First-principles data

NiAl intermetallic [Pm-3m, No. 221], unsupported 1.07-nm-thick nanosheet with (111) faces, made, 13-atomic-layer slab, Al termination on both surfaces, 300 K, current ∥ [10-1] / RPBE on rescaled r2SCAN geometries (remark: not checked against measurements) / ballistic electrical conductance per unit width with a rigid -0.2 eV shift of the Fermi level 10.7 G₀/nm / ballistic electrical conductance per unit width with a rigid -0.1 eV shift of the Fermi level 10.2 G₀/nm / ballistic electrical conductance per unit width with a rigid +0.1 eV shift of the Fermi level 10.1 G₀/nm / ballistic electrical conductance per unit width with a rigid +0.2 eV shift of the Fermi level 11.0 G₀/nm
MoP (molybdenum phosphide) [P-6m2, No. 187], unsupported 1.12-nm-thick nanosheet with (10-10) faces, made, 8 atomic layers thick, inequivalent surfaces, P termination on top, current in the [1-210] direction at 300 K / PBEsol + non-self-consistent spin-orbit coupling on rescaled r2SCAN geometries (remark: not checked against measurements) / Sharvin conductance per unit width 8.03 G₀/nm / Sharvin conductance per unit cross section G<sub>Sh</sub>/A 0.559 ×10¹⁵ S/m² / Sharvin conductance per unit area relative to the bulk value 0.890 / conductivity normalised by its bulk value at the same constant τ 0.509